DFT results

gaseous SiCl3(O2CH)⁻, doublet, anion of: trichloro(formato)silane
functional: ωB97X-D3(BJ)
minimum Cl-Si-O angle: 84 deg
∠(Cl–Si–O)_max: 108 deg
θ_O-Si-O: 16 deg